Compound & Symmetry & Theory & Refractive index at 589 nm with excitons \\
\hline
sodium lithium cadmium iodide (NaLiCdI$_{4}$) & #10 & HSE06+BSE & 2.238 \\